First-principles data

Calculations on the recoil ejection of Cl from the surface of initially clean NiAl(110) surface with Cl added to a coverage of 8.7 × 10¹⁴ cm⁻² (kick along the outward normal to the Cl atom, which has 1 Cl-Ni and 2 Cl-Al bonds to the surface and is outermost, 0.92 nm² cell at 0 K, one trajectory after a recoil of 3.829 eV) with r2SCAN molecular dynamics (remark: the fragment may still share charge with the slab where its flight was stopped) yield a normal component of the Cl kinetic energy after 13.2 fs of 3.18 eV, a normal component of the Cl kinetic energy after 24.57 fs of 2.46 eV, a normal component of the Cl kinetic energy after 40.43 fs of 1.74 eV, a normal component of the Cl kinetic energy after 55.98 fs of 1.27 eV, a normal component of the Cl kinetic energy after 78.04 fs of 0.90 eV and a normal component of the Cl kinetic energy after 101.41 fs of 0.72 eV. Calculations on the recoil ejection of Cl from the surface of aluminum (100) (clean starting surface, added chlorine coverage 0.8 nm⁻²) (single recoil event of 3.972 eV, outermost Cl knocked outward at 0° to the surface normal, 2 Cl-Al bonds to the substrate, 1.27 nm² supercell at 0 K) with r2SCAN molecular dynamics (remark: the fragment may still share charge with the slab where its flight was stopped) yield a normal component of the Cl kinetic energy after 12.98 fs of 3.37 eV, a normal component of the Cl kinetic energy after 23.96 fs of 2.69 eV, a normal component of the Cl kinetic energy after 39.03 fs of 1.96 eV, a normal component of the Cl kinetic energy after 53.56 fs of 1.50 eV, a normal component of the Cl kinetic energy after 73.72 fs of 1.11 eV and a normal component of the Cl kinetic energy after 96.52 fs of 0.91 eV.